{"compound": "LaRuSn3", "space_group": "I4mm", "system": "In replacing Sn (In_{Sn}) (6-fold site), 1 in 15", "method": "DFT-PBEsol", "mean density of states in a window of roughly ±0.4 eV centred on E_F [states/eV per atom]": 0.462}
{"compound": "Sr2Pd3InGe4", "space_group": "C222", "system": "Si replacing Ge (Si_{Ge}) (site 2 of 3), 1 in 12", "method": "r2SCAN+SOC", "mean density of states in a window of roughly ±0.4 eV centred on E_F [states/eV per atom]": 0.398}
{"compound": "copper indium telluride (CuInTe2)", "space_group": "R3m", "method": "DFT-HSE06", "mean density of states in a window of roughly ±0.4 eV centred on E_F [states/eV per atom]": 0.051}
{"compound": "SrMg3Ag2", "space_group": "P6/mmm", "system": "neutral interstitial Ag (Ag_{i}), 36-atom cell", "method": "DFT-r2SCAN", "mean density of states in a window of roughly ±0.4 eV centred on E_F [states/eV per atom]": 0.475}
{"compound": "Y8C3N", "space_group": "R-3m", "system": "Hf replacing Y (Hf_{Y}) (next to 2 C and 1 N), 12.5% Hf", "method": "DFT-r2SCAN", "mean density of states in a window of roughly ±0.4 eV centred on E_F [states/eV per atom]": 0.716}
{"compound": "Zr2Si", "space_group": "I4/mcm", "system": "Y substituting for Zr, 25% Y", "method": "DFT-PBEsol", "mean density of states in a window of roughly ±0.4 eV centred on E_F [states/eV per atom]": 0.898}
{"compound": "Cu9Al2In", "space_group": "Immm", "method": "vdW-DF3-opt2", "mean density of states in a window of roughly ±0.4 eV centred on E_F [states/eV per atom]": 0.262}
{"compound": "NdGa6", "space_group": "P4/nbm", "system": "Lu replacing Nd (Lu_{Nd}), 1 in 4", "method": "TASK", "mean density of states in a window of roughly ±0.4 eV centred on E_F [states/eV per atom]": 0.472, "spin polarization around the Fermi energy [%]": 57.59, "cell spin magnetic moment [μ_B]": 10.48, "maximum local spin moment [μ_B]": 3.250}
{"compound": "SrAuZnSi2", "space_group": "I-4m2", "method": "r2SCAN+SOC", "mean density of states in a window of roughly ±0.4 eV centred on E_F [states/eV per atom]": 0.224}
{"compound": "Be12Au", "space_group": "I4/mmm", "system": "neutral H in an interstitial position (H_{i}), 52-atom cell", "method": "DFT-HSE06", "mean density of states in a window of roughly ±0.4 eV centred on E_F [states/eV per atom]": 0.189}
{"compound": "MnP-type nickel monosilicide", "method": "optPBE-vdW", "mean density of states in a window of roughly ±0.4 eV centred on E_F [states/eV per atom]": 0.284}
{"compound": "BaAu11Zn", "space_group": "C2/m", "system": "In replacing Au (In_{Au}) (next to 8 Au and 2 Zn), 9.09% In", "method": "BEEF-vdW", "mean density of states in a window of roughly ±0.4 eV centred on E_F [states/eV per atom]": 0.257}